Simulation summary

When a C atom (in C7H9MgO3; bonded to 2 H and 2 C) of the adsorbed product of the step O-Mg(EtCp)* + O3 → O-Mg(EtCpO3)* (earlier: Mg(EtCp)2 binds at O-H and loses EtCp as EtCpH) on α-cristobalite SiO₂(101) slab with single (Q3) silanols at a coverage of 4.9 nm⁻² (coverage 0.61 per nm²) is calculated with r2SCAN+rVV10 (remark: the product may have lower forms), the shortest bond length C-H is 1.09 Å, the longest bond length C-H is 1.10 Å, the bond length C-C is 1.52 Å and the height above the adsorbate-free surface's top heavy atom is 1.8 Å.
We ran r2SCAN+rVV10 on a C atom (bonded to 3 H and F) of intact adsorbed CH3F on clean α-Al₂O₃(0001) (coverage 0.73 per nm²) and found that its shortest bond length C-H is 1.08 Å, its longest bond length C-H is 1.09 Å, its bond length C-F is 1.46 Å and its height above the adsorbate-free surface's top heavy atom is 2.6 Å.